Computed values

[DFT-HSE06] Si vacancy near the SiO₂/Si(111) interface, 1.9 Å into Si from interface 1, 4-fold Si-coordinated site (remark: one site in one model; a nearby site is lower; a lower state of another sort isn't counted; the carrier is trapped on other atoms nearby; this method missed its lab check): effective correlation energy U (charge -1) = -0.08 eV
[DFT-HSE06] interstitial O near the interface of amorphous Al2O3 on amorphous In3GaZn2O8, 2.3 Å into the amorphous Al2O3 from interface 1, bonded to 2 O at charge +2, bonded to 1 Al + 1 In + 1 Zn at charge -2 (remark: one site in one model; the defect moves or rebonds away from this site; not converged with the cell's size; its depth differs with its charge; this method missed its lab check): effective correlation energy U (charge +1) = 0.34 eV